DFT results

| Crystal | Symmetry | Case | Theory | Result |
|---|---|---|---|---|
| Si9C7 | P3m1 | - | DFT-LDA | density of states within about 0.4 eV of the Fermi energy 0.203 states/eV per atom |
| Ag₂PF₈ | C2/m, no. 12 | - | HSE06+D3(BJ) | density of states within about 0.4 eV of the Fermi energy 0.170 states/eV per atom |
| VMnCo4Ga2 | R-3m | +3% biaxial strain in the (0001) plane | DFT (PBEsol) | density of states within about 0.4 eV of the Fermi energy 0.703 states/eV per atom; spin polarization near the Fermi level 32.78 %; maximum local spin moment 2.989 Bohr magnetons; E_strain 25.42 meV per atom; average in-plane stress (σ_xx + σ_yy)/2 (tensile > 0) 11.37 GPa |
| Hf₄GaSe₈ | F-43m, no. 216 | - | HSE12 | density of states within about 0.4 eV of the Fermi energy 0.312 states/eV per atom |
| Zr₄GaB | P4/mcc, no. 124 | at 10 GPa | DFT (PBEsol) | density of states within about 0.4 eV of the Fermi energy 0.970 states/eV per atom |
| Ta₃ReS₆Se₂ | Imm2, no. 44 | biaxially strained by +3% in the (010) plane | rVV10 | density of states within about 0.4 eV of the Fermi energy 0.422 states/eV per atom; E_strain 24.34 meV per atom; average in-plane stress (σ_xx + σ_yy)/2 (tensile > 0) 6.161 GPa |
| Zr₂Nb₃CrN₆ | P3m1, no. 156 | antiferromagnetic order between adjacent (10-10) planes | hybrid DFT (HSE06) | density of states within about 0.4 eV of the Fermi energy 0.297 states/eV per atom; maximum local spin moment 2.409 Bohr magnetons |
| MgY₅Mn₃Ni₃ | Imm2, no. 44 | in the unit cell of MgSc₅Mn₃Ni₃ | hybrid DFT (HSE06) | density of states within about 0.4 eV of the Fermi energy 0.339 states/eV per atom; spin polarization near the Fermi level 42.66 %; maximum local spin moment 4.336 Bohr magnetons |